According to r2SCAN+rVV10, a free-standing (001) film of 6 cation layers cut from polar orthorhombic (Pca21) ZrO2 (polar axis c, 1×2 cell, with 2 × (OH⁻ added on the positive face and H⁺ added on the negative face), doped with 1 Ti for Zr per 53 Å² cell, dopants in the outermost cation layer at the polarization's positive face) (remark: not checked against measurements) has a mean CN_eff(Ti) of 4.2, an avg. bond length (Ti) of 1.868 Å, a mean Ti Bader charge of 2.25 e and a mean Δ(bond vector) far from dopants of 0.00 Å.